Calculated properties

According to PET-OMAD-S (machine-learned potential), Hf3Si4C2Ge5 (R3m, #160) has an elastic constant C11 of 78.47 GPa, an elastic constant C12 of 62.86 GPa, an elastic constant C13 of 93.29 GPa, an elastic constant C33 of 225.0 GPa and an elastic constant C44 of -22.10 GPa. According to PET-OMat-S (machine-learned potential), PtNi3SiGe (P-6m2, #187) has an elastic constant C11 of 216.3 GPa, an elastic constant C12 of 278.0 GPa, an elastic constant C13 of 117.6 GPa, an elastic constant C33 of 228.8 GPa and an elastic constant C44 of 16.42 GPa. At the SevenNet-l3i5 (machine-learned potential) level, NiPd2In3 (P3m1, #156) shows an elastic constant C11 of 59.58 GPa, an elastic constant C12 of 57.77 GPa, an elastic constant C13 of 73.34 GPa, an elastic constant C33 of 113.9 GPa and an elastic constant C44 of -11.36 GPa. At the PET-OMat-S (machine-learned potential) level, GaB4Sb3P2 (R3m, #160) shows an elastic constant C11 of 169.7 GPa, an elastic constant C12 of 50.36 GPa, an elastic constant C13 of 23.87 GPa, an elastic constant C33 of 63.50 GPa and an elastic constant C44 of -3.15 GPa. At the DFT (PBEsol) level, Pt3Sn (Fm-3m, #225) (remark: doubtful: the cell is unstable against strain in DFT) shows an elastic constant C11 of 198.0 GPa, an elastic constant C12 of 234.8 GPa and an elastic constant C44 of 77.93 GPa. At the SevenNet-0 (machine-learned potential) level, Ba9Ge4O (I4/m, #87) shows an elastic constant C11 of 30.63 GPa, an elastic constant C12 of 16.38 GPa, an elastic constant C13 of 18.81 GPa, an elastic constant C33 of 40.51 GPa and an elastic constant C44 of 12.48 GPa. According to PET-OMAD-S (machine-learned potential), Cu2AuAl (P4/mmm, #123) has an elastic constant C11 of 131.5 GPa, an elastic constant C12 of 133.3 GPa, an elastic constant C13 of 128.7 GPa, an elastic constant C33 of 195.5 GPa and an elastic constant C44 of 77.23 GPa. At the r2SCAN meta-GGA level, NdSCl (P4/nmm, #129) shows an elastic constant C11 of 82.18 GPa, an elastic constant C12 of 80.53 GPa, an elastic constant C13 of 46.21 GPa, an elastic constant C33 of -0.51 GPa, an elastic constant C44 of 33.81 GPa and a highest spin moment of any atom of 2.809 Bohr magnetons.